formula & space group & system & functional & remark & electron band mass [m_0] \\
\hline
Pb2SnZrO6 & P4/mmm & - & WC & - & 0.28 \\
vacancy-ordered double perovskite cesium hexachlorostannate & - & - & r²SCAN & - & 0.61 \\
monoclinic AlScSi$_2$O$_7$ & C2, no. 5 & (100)-plane biaxial strain: +0.75% & GLLB-SC & - & 0.71 \\
monoclinic CSn$_2$N$_4$ & Pm, no. 6 & - & r²SCAN & doubtful: the gap is so narrow that the bands may be inverted & 0.17 \\